We ran revPBE on a chalcopyrite copper aluminum ditelluride(110) slab (8.6 Å thick layer) and found that its EA is 3.7 eV.
We ran r2SCAN+rVV10 on a sheet of HfZrSe4 (C2/m) (1 layer) and found that its EA is 5.1 eV.
We ran WC on a sheet of MnPtSe3S (remark: doubtful) and found that its EA is 5.3 eV.
We ran DFT-r2SCAN on a Na2PtC2(11-20) slab (P-3m1) (6.8 Å thick layer) and found that its EA is 3.5 eV.
When a strontium hydride bromide(100) slab (P4/nmm) (8.4 Å thick layer) is calculated with PBE+D3, the EA is 1.7 eV.
We ran DFT-PBEsol on a wurtzite-derived magnesium germanium nitride(010) slab (13.2 Å thick layer) and found that its EA is 3.3 eV.
We ran BLYP+D3(BJ) on a sheet of ordered InSe0.5S0.5 (R3m) (2 monolayers) (remark: doubtful) and found that its EA is 4.8 eV.
When TiO2 (rutile, P42/mnm) is measured, the electron affinity is 3.9 eV (approximate). We ran DFT (LDA) on a brookite titanium dioxide(010) slab (Pbca) (9.3 Å thick layer) and found that its EA is 5.8 eV.
When an InGa2AlSb4(11-20) slab (R3m) (11.0 Å thick layer) is calculated with DFT-r2SCAN, the EA is 4.0 eV.
When a sheet of PbHgTe2 (R3m) (3 monolayers) is calculated with PW91 (remark: doubtful), the EA is 4.7 eV.
We ran vdW-DF-cx on a (001) film of AgCl (about 11 Å thick) and found that its EA is 4.5 eV.
When a sheet of Sn2GeSe6 (C2/m) (1 ML) is calculated with DFT-HSE06, the EA is 5.3 eV.
We ran DFT-PBEsol on a sheet of Mo3Te2Se4 and found that its EA is 3.7 eV.
We ran DFT-PBEsol on the (11-20) surface of NaSnN (P63mc) (8.3 Å film) and found that its EA is 2.9 eV.
We ran HSE06@PBE on the (110) surface of NaLiSe (F-43m) (13.8 Å film) (remark: doubtful: the cells may differ in a second way, such as a distortion that only some of them made, so their differences needn't come from the stated change) and found that its EA is 2.0 eV.
Experiment gives HfO2 (phase not stated) an electron affinity of 2.7 eV. We ran DFT-PBE on an OII-hafnium oxide(001) slab (9.8 Å thick layer) and found that its EA is 3.9 eV.
Experiment gives CdS (P63mc) an electron affinity of 4.5 eV (approximate value). We ran DFT-HSE06 on a zincblende cadmium sulfide(110) slab (F-43m) (6.2 Å thick layer) and found that its EA is 3.7 eV.
When the (001) surface of Al4GeO8 (C2/m) (22.8 Å film) is calculated with DFT-r2SCAN, the EA is 4.4 eV.
Experimentally, CuSbS2 (Pnma) has an electron affinity of 3.43 eV (XPS). When a copper antimony disulfide(100) slab (Pnma) (6.0 Å thick layer) is calculated with DFT-PBEsol, the EA is 4.8 eV.
As measured, SnS (Pnma) has an electron affinity of 3.65 eV (single crystal, 300 K, XPS and IPES). We ran DFT-PBEsol on a tin monosulfide(010) slab (Pnma) (8.0 Å thick layer) and found that its EA is 4.1 eV.
When the (11-20) surface of C2Si (P3m1) (8.8 Å film) is calculated with PW91, the EA is 4.9 eV.
When a SrCaPCl(110) slab (P4/mmm) (9.1 Å thick layer) is calculated with PBEsol+D3(BJ), the EA is 2.6 eV.
We ran HSEsol on a sheet of O1-nickel dioxide (P-3m1) (2 monolayers) and found that its EA is 7.1 eV.
When a chalcopyrite copper aluminum disulfide(110) slab (5.7 Å thick layer) is calculated with DFT-PBEsol, the EA is 4.6 eV.
When a CuPt-ordered In0.5Ga0.5Sb(11-20) slab (4.4 Å thick layer) is calculated with DFT-PBE, the EA is 3.7 eV.
When the (10-10) surface of MgTe (P63mc) (11.8 Å film) is calculated with HSE06@PBE, the EA is 3.4 eV.
We ran DFT-PBE on the (100) facet of scrutinyite (lead dioxide) (10.1 Å thick layer) and found that its EA is 7.6 eV.
When an InGaO3(11-20) slab (R3c) (10.5 Å thick layer) is calculated with DFT-PBE, the EA is 5.6 eV.
When an ordered Zr0.5Ti0.5O2(100) slab (Pmma) (9.7 Å thick layer) is calculated with r2SCAN+rVV10, the EA is 4.1 eV.
When the (010) facet of diaspore (HAlO2) (Pnma) (4.3 Å thick layer) is calculated with HSE06@PBE, the EA is 4.1 eV.
We ran HSE06@PBE on an ordered Ge0.5Si0.5O2(001) slab (P21/c) (7.0 Å thick layer) and found that its EA is 3.7 eV.
We ran PBEsol+D3 on an ordered Mg0.5Zn0.5O(11-20) slab (P3m1) (6.6 Å thick layer) and found that its EA is 3.3 eV.